DFT results

Formula  Symmetry  Case  Functional  Remark  Result
LiOH  -  neutral H vacancy in a sheet, 24-atom cell  WC  -  total spin magnetic moment of the cell 1 μ_B; maximum local spin moment 0.901 μ_B
As<sub>3</sub>Ga<sub>4</sub>InSb<sub>2</sub>  Cm  (010) face, d<sub>slab</sub> = 4.2 Å  PBEsol  -  computed energy gap 1.25 eV
B19 TiPt  Pmma  (100) surface, 11.6 Å film  PBEsol  -  electronic DOS in a window of about ±0.2 eV centered on the Fermi energy 1.158 states/eV per atom
Pt<sub>3</sub>S<sub>2</sub>Se<sub>4</sub>  C2/m  neutral Se vacancy (site 1 of 2), supercell of 27 atoms  PBE+D3(BJ)  doubtful  electronic DOS in a window of about ±0.4 eV centered on the Fermi energy 0.267 states/eV per atom
Hf2Ga  I4/mcm  (101) surface, 8.3 Å film  PBE  -  mean nearest-neighbour distance 2.773 Å; z<sub>max</sub> − z<sub>min</sub> of the slab's atomic positions 6.625 Å; closest atom–atom distance 2.669 Å
ordered HgS<sub>0.5</sub>Se<sub>0.5</sub>  P3m1  Br replacing S (site 1 of 2), substituted fraction x = 1/8  r²SCAN  -  unit-cell edge length a 4.317 Å; c lattice constant 14.13 Å; mean dopant–neighbour distance over the 4 closest atoms 2.991 Å; lattice volume change on a per-atom basis 2.638 %
β-GaS  P63/mmc  Hg substituting for Ga, 6.25% Hg  r²SCAN+D3(BJ)  -  unit-cell edge length a 3.609 Å; c lattice constant 15.29 Å; mean dopant–neighbour distance over the 4 closest atoms 2.530 Å; lattice volume change on a per-atom basis 0.319 %
D022 Ni<sub>3</sub>V  -  -  WC  -  electronic DOS in a window of about ±0.2 eV centered on the Fermi energy 0.694 states/eV per atom; average Fermi velocity 2.634 10⁵ m/s
CoSe  P63/mmc  (10-10) surface, 9.2 Å film  SevenNet-0 (machine-learned potential)  -  surface energy 0.31 J/m2
sodium strontium arsenide (NaSrAs)  P-62m  (10-10) face, d<sub>slab</sub> = 20.2 Å  PBE0@PBE  -  conduction band minimum below the vacuum level 1.84 eV
rock-salt YN  Fm-3m  (110) surface, 10.3 Å film  HSE06  -  conduction band minimum below the vacuum level 1.91 eV
Ge<sub>2</sub>O<sub>7</sub>Y<sub>2</sub>  C2/m  -  LDA  -  computed energy gap 3.98 eV